DFT results

crystal & space group & system & functional & result \\
\hline
ordered CdTe₀.₂₅Se₀.₇₅ & P4̄3m & with the lattice vectors of Hg₄TeSe₃ & GGA-PBEsol & average nearest-neighbor distance 2.688 angstrom; mean Cd-site bond distance (CN = 4) 2.703 angstrom \\
KScHf₂Se₆ & Amm2 & with the lattice vectors of KYHf₂Se₆ & GGA-PBEsol & average nearest-neighbor distance 2.667 angstrom; mean Sc-site bond distance (CN = 5) 2.742 angstrom \\
VNbCN & P3m1 & +3% biaxial strain in (0001), no Poisson relaxation & r²SCAN & average nearest-neighbor distance 2.159 angstrom; d_min(C–first shell) 2.121 angstrom; longest C bond length in the first coordination shell 2.216 angstrom \\
SnGeSi₂O₈ & Cmm2 & +1.6% biaxial strain in (100), no Poisson relaxation & GGA-PBEsol & average nearest-neighbor distance 1.834 angstrom; d_min(Sn–first shell) 2.033 angstrom; longest Sn bond length in the first coordination shell 2.060 angstrom \\
HfSSe & P3m1 & +2.25% shear, axes [11̄00] and [0001] & PBE+D3(BJ) & average nearest-neighbor distance 2.582 angstrom; d_min(S–first shell) 2.539 angstrom; longest S bond length in the first coordination shell 2.540 angstrom \\
ordered CdSe₀.₂Te₀.₈ & R3m & -3.6% biaxial strain in (0001), no Poisson relaxation & GGA-PBEsol & average nearest-neighbor distance 2.694 angstrom; d_min(Cd–first shell) 2.588 angstrom; longest Cd bond length in the first coordination shell 2.760 angstrom \\
tungsten ditelluride (WTe₂) & - & two-dimensional crystal, in-plane strain: +1%, biaxial & GGA-PBEsol & average nearest-neighbor distance 2.714 angstrom; z_max − z_min of the atomic positions 3.594 angstrom; d_min(Te–first shell) 2.714 angstrom; longest Te bond length in the first coordination shell 2.714 angstrom \\
zirconium germanate (ZrGeO₄) & Pmc2₁ & with the lattice vectors of ZrTiO₄ & GGA-PBE & average nearest-neighbor distance 1.891 angstrom; mean Ge-site bond distance (CN = 7) 2.099 angstrom \\
PbSnBi2 & R3m & on the lattice of PbSnSb2 & PBE+D3(BJ) & average nearest-neighbor distance 2.948 angstrom; avg. 1NN shell distance (Bi site) 2.971 angstrom \\
scandium niobate (ScNbO₄) & P2₁ & with the lattice vectors of YNbO₄ & GGA-PBE & average nearest-neighbor distance 2.011 angstrom; mean Sc-site bond distance (CN = 7) 2.263 angstrom \\
Ru₃Ga₄ & C2/m & +1% biaxial strain in (100), no Poisson relaxation & GGA-PBEsol & average nearest-neighbor distance 2.525 angstrom; d_min(Ga–first shell) 2.533 angstrom; longest Ga bond length in the first coordination shell 2.907 angstrom \\
nickel selenide (NiSe) & P4₂/mmc & +3% [001] uniaxial strain, lateral dimensions fixed & r²SCAN & average nearest-neighbor distance 2.344 angstrom; d_min(Ni–first shell) 2.344 angstrom; longest Ni bond length in the first coordination shell 2.344 angstrom \\